Computed values

Within HSE06 on r²SCAN geometries, an In atom (bonded to 6 O; 3.26 Å from the defect) at interstitial H (charge -1; as a hydroxyl; nearest metals Ga at 2.5 Å, In at 2.5 Å, Ga at 2.6 Å, Ga at 3.0 Å and Ga at 3.0 Å) in amorphous In-Ga-Zn-O (In:Ga:Zn = 2:3:1) (remark: such values missed their lab check, which had only other elements; a learned potential made the glass; it may ionize in a larger cell; metals trap two of the electrons, and in HSE06 such forms are almost never as stable as charge +1) is found to have a ¹¹⁵In nuclear quadrupole coupling constant (C_Q) of 170 MHz.
interstitial hydrogen near the interface of a HfO2/SiO2 stack on Si0.5Ge0.5(001) strained to the Si lattice (6.7 Å into the Si0.5Ge0.5 from interface 1, the upper (001) face of Si0.5Ge0.5 against SiO2, bonded to 1 Ge + 1 Si at charge +1, bonded to 1 Si at charge -1, Fermi level at the VBM of Si0.5Ge0.5, against H2 molecules) was studied in DFT (r2SCAN) (remark: one site in one model; includes a wider rearrangement of the stack; its depth differs with its charge; not checked against measurements), where its formation energy (q = +1) equals 1.38 eV.
Li2ZnGe (space group P63/mmc) (r2SCAN structure) was studied in DFT (r2SCAN), where its average Fermi velocity equals 7.54 ×10⁵ m/s.
BaTiO3 (perovskite, 8 f.u. cell, 1 Sn in place of Ti) (stress-free, space group R3m, pseudocubic axes a ≤ b ≤ c) was studied in PBEsol on r²SCAN+rVV10 geometries (remark: not checked against measurements), where its avg. Sn Born effective charge (BEC, aa component) equals 5.21 e, its mean Born charge of tin in the b direction equals 5.21 e, its site-averaged BEC of Sn along c equals 5.21 e, its avg. O Born effective charge (BEC, aa component) equals -2.91 e, its mean Born charge of oxygen in the b direction equals -2.91 e and its site-averaged BEC of O along c equals -2.91 e.